rubidium oxide (Rb₂O), (101̄0) slab, about 14 Å thick / DFT-r2SCAN / calculated smallest direct gap: 0.354 eV